{"formula": "high-temperature hexagonal CsCuCl3", "sg": "P63/mmc", "xc": "PBEsol", "magnetic moment [μB/atom]": 0.2}
{"formula": "CrVO3", "sg": "R3c", "case": "+3% shear strain between [1-100] and [11-20]", "xc": "PBE", "average nearest-neighbor distance ⟨dNN⟩ [Å]": 1.962, "minimum distance from Cr to its nearest neighbors [Å]": 1.965, "longest Cr bond length in the first coordination shell [Å]": 2.045}
{"formula": "Pb2ZrHfO6", "sg": "Pmm2", "case": "on the lattice of Pb2ZrTiO6", "xc": "HSE06", "calculated smallest direct gap [eV]": 3.778}
{"formula": "Pt2SSe2Te", "sg": "Pm", "case": "-2.4% biaxial strain in the (100) plane", "xc": "PBE+D3(BJ)", "unit-cell parameter a [Å]": 5.118, "lattice parameter b [Å]": 3.700, "unit-cell parameter c [Å]": 6.401, "mass density [g/cm³]": 9.695, "average nearest-neighbor distance ⟨dNN⟩ [Å]": 2.474, "minimum distance from Pt to its nearest neighbors [Å]": 2.376}